First-principles data

1. exchange reaction SnCl₂(g) + SiF₄(g) → SnClF(g) + SiClF₃(g): ωB97M-V//ωB97X-D3(BJ) quantum tunnelling correction factor at 100 °C from the Eckart model for the highest transition state 1, quantum tunnelling correction factor at 200 °C from the Eckart model for the highest transition state 1, quantum tunnelling correction factor at 300 °C from the Eckart model for the highest transition state 1, quantum tunnelling correction factor at 400 °C from the Eckart model for the highest transition state 1
2. gas-phase reaction Ta(CH₃)₃Cl₂ + HCOOH → Ta(HCOO)(CH₃)₂Cl₂ + CH₄: ωB97M-V//ωB97X-D3(BJ) quantum tunnelling correction factor at 100 °C from the Eckart model for the highest transition state 1.3, quantum tunnelling correction factor at 200 °C from the Eckart model for the highest transition state 1.2, quantum tunnelling correction factor at 300 °C from the Eckart model for the highest transition state 1.1, quantum tunnelling correction factor at 400 °C from the Eckart model for the highest transition state 1.1
3. the gas-phase abstraction Al(CH3CH(CH3)O)(CH3)2 + Br → Al(CH3CH(CH3)O)(CH2)(CH3) + HBr: ωB97M-V//ωB97X-D3(BJ) quantum tunnelling correction factor at 100 °C from the Eckart model for the highest transition state 1, quantum tunnelling correction factor at 200 °C from the Eckart model for the highest transition state 1, quantum tunnelling correction factor at 300 °C from the Eckart model for the highest transition state 1, quantum tunnelling correction factor at 400 °C from the Eckart model for the highest transition state 1
4. exchange reaction Al(CH₃)₂Cl(g) + SiH₂I₂(g) → Al(CH₃)₂I(g) + SiH₂ClI(g): ωB97M-V//ωB97X-D3(BJ) quantum tunnelling correction factor at 100 °C from the Eckart model for the highest transition state 1, quantum tunnelling correction factor at 200 °C from the Eckart model for the highest transition state 1, quantum tunnelling correction factor at 300 °C from the Eckart model for the highest transition state 1, quantum tunnelling correction factor at 400 °C from the Eckart model for the highest transition state 1
5. exchange reaction Rh(CH₂CHCH₂)(CO)₂(g) + SiCl(CH₃)₃(g) → RhCl(CO)₂(g) + Si(CH₂CHCH₂)(CH₃)₃(g): ωB97M-V//ωB97X-D3(BJ) quantum tunnelling correction factor at 100 °C from the Eckart model for the highest transition state 1, quantum tunnelling correction factor at 200 °C from the Eckart model for the highest transition state 1, quantum tunnelling correction factor at 300 °C from the Eckart model for the highest transition state 1, quantum tunnelling correction factor at 400 °C from the Eckart model for the highest transition state 1
6. the gas-phase protolysis SiH2I2 + CH3CH(CH3)OH → SiHI2OCH(CH3)2 + H2: ωB97M-V//ωB97X-D3(BJ) quantum tunnelling correction factor at 100 °C from the Eckart model for the highest transition state 4.7, quantum tunnelling correction factor at 200 °C from the Eckart model for the highest transition state 2.4, quantum tunnelling correction factor at 300 °C from the Eckart model for the highest transition state 1.8, quantum tunnelling correction factor at 400 °C from the Eckart model for the highest transition state 1.5
7. silyl-transfer reaction SiH₂I₂ + Si₂Cl₆ → SiH₂ISiCl₃ + SiCl₃I in the gas phase: ωB97M-V//ωB97X-D3(BJ) quantum tunnelling correction factor at 100 °C from the Eckart model for the highest transition state 1, quantum tunnelling correction factor at 200 °C from the Eckart model for the highest transition state 1, quantum tunnelling correction factor at 300 °C from the Eckart model for the highest transition state 1, quantum tunnelling correction factor at 400 °C from the Eckart model for the highest transition state 1
8. reaction of Cu(dmap)2 with OH in the gas phase to form Cu(CH₃N(CH₂)CH₂CH(CH₃)O)(dmap) + H₂O, dmap: 1-dimethylamino-2-propoxide: ωB97M-V//ωB97X-D3(BJ) (remark: spin-contaminated) quantum tunnelling correction factor at 100 °C from the Eckart model for the highest transition state 1, quantum tunnelling correction factor at 200 °C from the Eckart model for the highest transition state 1, quantum tunnelling correction factor at 300 °C from the Eckart model for the highest transition state 1, quantum tunnelling correction factor at 400 °C from the Eckart model for the highest transition state 1
9. gas-phase reaction SiH₂Cl₂ + H₂ → SiH₃Cl + HCl: ωB97M-V//ωB97X-D3(BJ) quantum tunnelling correction factor at 100 °C from the Eckart model for the highest transition state 1.6, quantum tunnelling correction factor at 200 °C from the Eckart model for the highest transition state 1.3, quantum tunnelling correction factor at 300 °C from the Eckart model for the highest transition state 1.2, quantum tunnelling correction factor at 400 °C from the Eckart model for the highest transition state 1.1
10. the gas-phase abstraction Si(CH3)4 + H → Si(CH2)(CH3)3 + H2: ωB97M-V//ωB97X-D3(BJ) quantum tunnelling correction factor at 100 °C from the Eckart model for the highest transition state 4.2, quantum tunnelling correction factor at 200 °C from the Eckart model for the highest transition state 2.4, quantum tunnelling correction factor at 300 °C from the Eckart model for the highest transition state 1.8, quantum tunnelling correction factor at 400 °C from the Eckart model for the highest transition state 1.5
11. exchange reaction HfH₃(CH₃O)(g) + AlH₃(g) → HfH₄(g) + AlH₂(CH₃O)(g): ωB97M-V//ωB97X-D3(BJ) quantum tunnelling correction factor at 100 °C from the Eckart model for the highest transition state 1, quantum tunnelling correction factor at 200 °C from the Eckart model for the highest transition state 1, quantum tunnelling correction factor at 300 °C from the Eckart model for the highest transition state 1, quantum tunnelling correction factor at 400 °C from the Eckart model for the highest transition state 1
12. gas-phase silylation W((CH3)3CN)2(N(CH3)2)2 + Si2H6 → W((CH3)3CN)2(N(CH3)2)(SiH3) + SiH3N(CH3)2: ωB97M-V//ωB97X-D3(BJ) quantum tunnelling correction factor at 100 °C from the Eckart model for the highest transition state 1, quantum tunnelling correction factor at 200 °C from the Eckart model for the highest transition state 1, quantum tunnelling correction factor at 300 °C from the Eckart model for the highest transition state 1, quantum tunnelling correction factor at 400 °C from the Eckart model for the highest transition state 1
13. gas-phase reaction between SiHCl₃ and GeH₂ yielding the insertion product GeH₂ClSiHCl₂: ωB97M-V//ωB97X-D3(BJ) quantum tunnelling correction factor at 100 °C from the Eckart model for the highest transition state 1, quantum tunnelling correction factor at 200 °C from the Eckart model for the highest transition state 1, quantum tunnelling correction factor at 300 °C from the Eckart model for the highest transition state 1, quantum tunnelling correction factor at 400 °C from the Eckart model for the highest transition state 1
14. the gas-phase protolysis Nb(CH3O)2Cl3 + CH3OH → Nb(CH3O)3Cl2 + HCl: ωB97M-V//ωB97X-D3(BJ) quantum tunnelling correction factor at 100 °C from the Eckart model for the highest transition state 1, quantum tunnelling correction factor at 200 °C from the Eckart model for the highest transition state 1, quantum tunnelling correction factor at 300 °C from the Eckart model for the highest transition state 1, quantum tunnelling correction factor at 400 °C from the Eckart model for the highest transition state 1